{"formula": "gas-phase dissociation Cu(acac)(SMe2) → Cu(acac) + Me2S", "case": "acac: acetylacetonato", "xc": "PBE0-D3(BJ)//ωB97X-D3(BJ)", "remark": "not checked against measurements", "bond dissociation energy at 0 K [eV]": 1.36}
{"formula": "isolated Au atom on free-standing monolayer 1H-MoS2 stretched biaxially by 2%, with two closest-spaced S vacancies on opposite faces", "xc": "rev-vdW-DF2 on r²SCAN+rVV10 geometries", "remark": "not checked against measurements; the top is a crossing of two electronic states; leaving the opening costs more", "barrier to pass through the sheet from where it lands [eV]": 2.20}
{"formula": "gas-phase reaction Ir(allyl)(cod) + NH3 → Ir(NH2)(cod) + propene", "case": "cod: 1,5-cyclooctadiene", "xc": "PBE0-D3(BJ)", "remark": "not checked against measurements; the saddle lies below the separated products; the barrier from the reactants' complex may be much higher", "activation enthalpy at 298 K (one step, from separated reactants) [kJ/mol]": 45.4, "activation entropy at 298 K and 1 bar (one step, from separated reactants) [J/(mol K)]": -158}
{"formula": "β-gallium oxide", "case": "C_i defect, net spin 0 μB at charge +2 and 1 μB at charge +1", "xc": "DD-r²SCAN", "remark": "one charge is never the lowest (negative U); the host also self-traps holes; such values missed their lab check", "vertical emission energy if radiative (hole capture at charge +1) [eV]": 2.85}